The reaction Si-H* + Ru(tmm)(CO)3 → Si-Ru(CO)3(tmm·H)* (Ru(tmm)(CO)3 = tricarbonyl(trimethylenemethane)ruthenium) on β-Si3N4(0001) surface terminated with 6.0 Si-H and 6.0 NH groups per nm² (in-plane cell area 1.50 nm², pressure of the gas 10 Pa) was studied in transition-state theory on ωB97M-V//r²SCAN+rVV10 (remark: r2SCAN+rVV10 missed its lab check on sticking probabilities; from a constrained structure, not a true saddle; the product can fall back, so it assumes a further step that takes 1 s; with estimated vibrations), where its log10 of the net rate per site in s⁻¹, ignoring competing reactions (150 °C) equals -27.5, its log10 of the net rate per site in s⁻¹, ignoring competing reactions (250 °C) equals -22.6, its log10 of the net rate per site in s⁻¹, ignoring competing reactions (350 °C) equals -19.2 and its log10 of the net rate per site in s⁻¹, ignoring competing reactions (450 °C) equals -16.9.

The reaction Ru(tmm)(CO)3 → Ru(tmm)(CO)2* + CO (Ru(tmm)(CO)3 = tricarbonyl(trimethylenemethane)ruthenium) at a full inhibitor layer of (dimethylamino)trimethylsilane (bound by SiMe3(NMe2) + H* → SiC3H9* + C2H7N; 3.1 per nm²), less one molecule per cell, on HfO2(-111) (monoclinic, hydroxylated, terminal OH 2.3/nm², bridging OH 2.3/nm²) (in-plane cell area 1.31 nm², pressure of the gas 10 Pa) was studied in transition-state theory on ωB97M-V//r²SCAN+rVV10 (remark: not checked against measurements; the reference layer relaxed to a lower form; with estimated vibrations), where its log10 of the rate constant of the reaction from the adsorbed state in s⁻¹ (250 °C) equals -10.0.

The reaction Ru(EtCp)(NC4H4) → C11H12NRu* + H* (by C-H scission, with the H going to the surface's N; Ru(EtCp)(NC4H4) = (ethylcyclopentadienyl)(pyrrolyl)ruthenium) on bare TiN(100) (1.16 nm² cell) was studied in RPBE//r²SCAN+rVV10 (remark: r2SCAN+rVV10 missed its lab check on barriers; crowded by its periodic images), where its transition-state energy (relative to the separated reactants) equals 1.52 eV.

Within optB88-vdW//r²SCAN+rVV10, bis(acetylacetonato)dioxomolybdenum adsorbed on a full inhibitor layer of acetylacetone (enol) (bound by Hacac + OH* → C5H7O2* + H2O; 3.6 per nm²) on a-Al2O3 (7.2 OH/nm²) (1.11 nm² supercell) (remark: not checked against measurements; crowded by its periodic images; one patch of a glass that a learned potential made; the slab has a lower form) is found to have a molecular adsorption energy (negative if bound) of -1.05 eV.

Within transition-state theory on rev-vdW-DF2//r²SCAN+rVV10, the reaction Ru(EtCp)(dmpd) → C14H19Ru* + H* (by C-H scission; Ru(EtCp)(dmpd) = (2,4-dimethylpentadienyl)(ethylcyclopentadienyl)ruthenium) at a full inhibitor layer of butanethiol (bound by BuSH → C4H9S* + ½ H2; 6.1 per nm²) on bare copper(111) (in-plane cell area 1.48 nm², pressure of the gas 10 Pa) (remark: not checked against measurements; a surface atom is drawn up, over an unknown barrier; from a constrained structure, not a true saddle; includes a rearrangement of the surface; the inhibitors move aside, over an unknown barrier; with estimated vibrations) is found to have a Arrhenius activation energy of the reaction from the adsorbed state (250 °C) of 3.92 eV, a log10 of the rate constant of the reaction from the adsorbed state in s⁻¹ (250 °C) of -23.7 and a log10 of the reaction probability per collision (250 °C) of -39.8.

Within r²SCAN+rVV10, (2,4-dimethylpentadienyl)(ethylcyclopentadienyl)ruthenium adsorbed on amorphous MoO3 slab with a surface OH density of 4.1 per nm², modeling the native oxide on molybdenum (1.46 nm² supercell) (remark: an electron probably moves on adsorption; its electronic state is in doubt; one patch of a glass that a learned potential made; the adsorbed molecule is an ion) is found to have a change in the cell's dipole moment on adsorption (positive if its positive end points outward) of 1.48 e Å, a zero-point correction to the adsorption energy of 0.05 eV and a harmonic entropy of adsorption (250 °C, 1 bar) of -184 J/(mol K).

The reaction Cu(hfac)2 → Cu(hfac)* + hfac* (Cu(hfac)2 = bis(hexafluoroacetylacetonato)copper) on bare ruthenium(0001) (in-plane cell area 1.57 nm², pressure of the gas 10 Pa) was studied in transition-state theory on r²SCAN+rVV10 (remark: this method missed its lab check on sticking probabilities; a higher saddle may lie on the way; an unconfirmed saddle; crowded by its periodic images; the adsorbed molecule has a nearly broken bond; with estimated vibrations), where its log10 of the prefactor of the reaction from the adsorbed state in s⁻¹ (250 °C) equals 13.5 and its log10 of the rate constant of the reaction from the adsorbed state in s⁻¹ (250 °C) equals 4.4.

The reaction Ge-H* + B2H6 → Ge-B2H5* + H2 on hydrogen-passivated Si0.5Ge0.5(100)-(2×1) surface with a single H on every dimer atom (1.22 nm² supercell) was studied in optB88-vdW//r²SCAN+rVV10 (remark: r2SCAN+rVV10 missed its lab check on barriers; one random arrangement of the alloy; other bonds change too), where its activation barrier (from the adsorbed state) equals 1.31 eV and its transition-state energy (relative to the separated reactants) equals 1.04 eV.

Within optB88-vdW//r²SCAN+rVV10, the reaction [C4H9S]* + HfCpCl3 → Cl* + [C4H9S]Hf(C5H5)Cl2 (HfCpCl3 = trichloro(cyclopentadienyl)hafnium) at a full inhibitor layer of butanethiol (bound by BuSH → C4H9S* + ½ H2; 6.1 per nm²), less one molecule per cell, on bare tungsten(110) (1.48 nm² supercell) (remark: not checked against measurements; from a constrained structure, not a true saddle; the reference layer relaxed to a lower form) is found to have a transition-state energy (relative to the separated reactants) of 1.26 eV and an activation barrier (from the adsorbed state) of 1.92 eV.

Within HSE06-D3(BJ)//r²SCAN+rVV10, the reaction O-H* + Ru(cymene)(chd) → O-Ru(cymene)(chd·H)* (Ru(cymene)(chd) = (1,3-cyclohexadiene)(p-cymene)ruthenium) on amorphous Ta2O5 with 4.7 OH per nm² (1.27 nm² cell) (remark: r2SCAN+rVV10 missed its lab check on barriers; a lower path may exist; one patch of a glass that a learned potential made; the slab has a lower form) is found to have an activation barrier (from the adsorbed state) of 1.04 eV and a transition-state energy (relative to the separated reactants) of -0.68 eV.

Within transition-state theory on rev-vdW-DF2//r²SCAN+rVV10 (no better than guessing on published processes), the initial uptake of tricarbonyl(trimethylenemethane)ruthenium with no inhibitor on bare Ru(0001) versus α-cristobalite SiO2(101) with 4.9 NH2 per nm² (precursor gas at 10 Pa) (remark: this method missed its lab check on sticking probabilities; first steps on ideal surfaces, not a film's selectivity; the limits are for a further step that takes 1 s or no time; the slab has a lower form; this approach missed its lab check on selectivity; uptake on Ru(0001) may be too high; uptake on aminated cristobalite may be too low) is found to have a lower limit of log10 of the uptake rate on Ru(0001) over that on aminated cristobalite (150 °C) of 13.2, a lower limit of log10 of the uptake rate on Ru(0001) over that on aminated cristobalite (250 °C) of 11.6, a lower limit of log10 of the uptake rate on Ru(0001) over that on aminated cristobalite (350 °C) of 10.5, a upper limit of log10 of the uptake rate on Ru(0001) over that on aminated cristobalite (150 °C) of 17.1, a upper limit of log10 of the uptake rate on Ru(0001) over that on aminated cristobalite (250 °C) of 15.4 and a upper limit of log10 of the uptake rate on Ru(0001) over that on aminated cristobalite (350 °C) of 13.5.

Within optB88-vdW//r²SCAN+rVV10, the reaction O-[C3H9Si]* + Ru(EtCp)(NC4H4) → O-Ru(NC4H4)* + [C3H9Si]EtCp (Ru(EtCp)(NC4H4) = (ethylcyclopentadienyl)(pyrrolyl)ruthenium) at a full inhibitor layer of (dimethylamino)trimethylsilane (bound by SiMe3(NMe2) + H* → SiC3H9* + C2H7N; 2.8 per nm²) on a-SiO2 (4.1 OH/nm²) (1.45 nm² supercell) (remark: not checked against measurements; from a constrained structure, not a true saddle; one patch of a glass that a learned potential made; the slab has a lower form) is found to have a transition-state energy (relative to the separated reactants) of 3.70 eV and an activation barrier (from the adsorbed state) of 4.56 eV.

Within rev-vdW-DF2//r²SCAN+rVV10, bis(ethylcyclopentadienyl)ruthenium adsorbed on a full inhibitor layer of aniline (bound by aniline → C6H6N* + ½ H2; 4.3 per nm²), less one molecule per cell, on NiAl(110) (clean surface) (0.92 nm² supercell) (remark: not checked against measurements; crowded by its periodic images) is found to have a molecular adsorption energy (negative if bound) of -0.77 eV.

Within r²SCAN+rVV10, the reaction Ru(EtCp)2 → C14H17Ru* + H* (by C-H scission; Ru(EtCp)2 = bis(ethylcyclopentadienyl)ruthenium) at a full inhibitor layer of butylphosphonic acid (bound by BuPO3H2 + OH* → PC4H10O3* + H2O; 3.8 per nm²), less one molecule per cell, on non-crystalline RuO2 skin on Ru(0001) carrying 3.8 OH groups per nm² (native oxide of ruthenium, modelled) (1.57 nm² supercell) (remark: an unconfirmed saddle; one patch of a glass that a learned potential made; the reference layer relaxed to a lower form) is found to have a reacting H-O distance at the transition state of 1.00 Å, a reacting C-H distance at the transition state of 2.06 Å and a reacting C-Ru distance at the transition state of 2.21 Å.

Within r²SCAN+rVV10, (1-ethyl-1,4-cyclohexadiene)(ethylbenzene)ruthenium adsorbed on wurtzite CoO(0001) with 5.7 bridging OH per nm² (a model of cobalt's native oxide) (1.40 nm² cell) (remark: not checked against measurements; crowded by its periodic images) is found to have a molecular adsorption energy (negative if bound) of -1.07 eV.